Simulation summary

## TaWS3Se (#156), P substitutional on S (site 1 of 3), P doping level: 8.33%
PBE+D3(BJ) results
lattice constant a: 3.266 Å
c-axis length: 12.12 Å
average distance from the dopant site to its 3 nearest neighbors: 2.439 Å
change in average atomic volume: -0.313 %

## Tl3ClBr2 (P-6m2), S substituting for Br, 1 in 8
GGA-PBEsol results
lattice constant a: 4.354 Å
c-axis length: 11.89 Å
average distance from the dopant site to its 6 nearest neighbors: 3.019 Å
change in average atomic volume: -3.834 %

## Ag3Cu3Sn2 (#25), Cd substitutional on Ag (site 1 of 2), doped with 8.33% cadmium, biaxially strained by -0.75% in the ordered crystal's own (100) plane
DFT-LDA results
lattice constant a: 4.507 Å
b lattice parameter: 5.672 Å
c-axis length: 4.853 Å
average distance from the dopant site to its 12 nearest neighbors: 2.835 Å
change in average atomic volume: 0.183 %

## WVC2 (#25), B substitutional on C (next to 4 V and 2 W), B doping level: 12.5%
r²SCAN results
lattice constant a: 2.784 Å
b lattice parameter: 2.884 Å
c-axis length: 4.988 Å
average distance from the dopant site to its 6 nearest neighbors: 2.200 Å
change in average atomic volume: 1.284 %